First-principles data

Sb2AsP in Pm, No. 6 | HSE06 | calculated band-gap energy (incl. SOC): 0.00 eV
CuAl5Se8 in C2, No. 5 | r2SCAN shifted to the HSE06 gap | principal index of refraction at λ = 589 nm with vibration direction 16° from c: 2.52 | index of refraction for b-polarized light (589 nm): 2.53 | index of refraction at 589 nm along a principal axis tilted 16° from a: 2.54
ScHfAl6 in P4/mmm, No. 123 | r2SCAN | Sc 3d electron count per atom (filled states): 2.2 | centroid of the occupied Sc 3d PDOS (EF = 0): -2.30 eV | Hf 5d electron count per atom (filled states): 3.6 | centroid of the occupied Hf 5d PDOS (EF = 0): -2.92 eV | Al 3p electron count per atom (filled states): 2.1 | centroid of the occupied Al 3p PDOS (EF = 0): -4.01 eV
C14H10N2O4W in C2/c, No. 15 | r2SCAN+rVV10 | distance to the convex hull: 323 meV per atom | E_coh per atom: 5.40 eV/atom | ρ_calc: 2.23 g/cm^3 | formation energy with SOC: -0.217 eV/atom